First-principles data

PET-OMAD-S (machine-learned potential) run on Li2 Pt1 Sb1 (space group F-43m, #216) finished: G_Hill = 27.52 GPa, aggregate Young's modulus Y (VRH) = 74.46 GPa, elastic stiffness coefficient c11 = 93.75 GPa, elastic stiffness coefficient c12 = 79.74 GPa, elastic stiffness coefficient c44 = 62.08 GPa, Hill-averaged Poisson ratio = 0.353
DFT (PBEsol) run on Ba2 In1 Nb1 O6 (space group P4/mmm, #123) (remark: without LO-TO splitting) finished: top zone-centre optical mode = 724 cm-1
DFT (PBEsol) run on Co1 Pt1 (space group P63/mmc, #194), without spin polarization finished: a-axis length = 2.660 Å, lattice parameter c = 8.301 Å, crystal density = 16.59 g/cm³, average nearest-neighbor distance = 2.582 Å; vs experiment: Co1 Pt1 (P4/mmm): density = 15.5 g/cm³ (equiatomic permanent-magnet alloy)
AM05 run on Be1 Ca3 F8 (space group Cmmm, #65) finished: electron effective mass m* = 0.62 m₀
PET-OMAD-S (machine-learned potential) run on TaWCN (space group P31m) finished: G_Hill = 222.5 GPa, aggregate Young's modulus Y (VRH) = 548.8 GPa, elastic stiffness coefficient c11 = 604.7 GPa, elastic stiffness coefficient c12 = 198.1 GPa, elastic stiffness coefficient c13 = 181.0 GPa, elastic stiffness coefficient c33 = 772.0 GPa
DFT (PBEsol) run on Co1 Ir2 Ni1 Si4 (space group Pm, #6), -1.5% equibiaxial strain in (001), other strain components zero finished: density of states N(E) averaged over approximately EF ± 0.2 eV = 0.297 states/eV per atom
DFT-LDA run on MgCu2-type ScAl2, ε_biax = +4.5% in the (001) plane finished: mean atomic volume = 18.6 Å^3/atom
DFT (PBEsol) run on In2 N5 Sc2 Y1 (space group Immm, #71), ε_biax = -2% in the (100) plane finished: directional harmonic mean hole mass ⟨1/mh*⟩⁻¹ = 0.594 m₀, energy difference ΔE with respect to the unstrained lattice = 13.24 meV/atom, mean in-plane stress (negative in compression) = -8.544 GPa